DFT results

We ran r2SCAN + Landauer transport on cobalt on the Al sublattice at the Σ3 (111)[1-10] symmetric tilt grain boundary in RuAl with the CsCl structure (solute concentration per unit boundary area: 1.62 nm⁻²) (remark: this method missed its lab check on pure metals' clean boundaries; what a magnetic solute adds depends strongly on the functional; may not be converged) and found that its specific resistance, ↑ spin channel only is 3.76 fΩ m² and its spin-down specific resistance is 3.67 fΩ m².